First-principles data

Ti₄Al₂BiSb (Pmmm), 1/1 superlattice
functional: PBE
average distance from Sb to its 12 nearest neighbors: 2.944 Å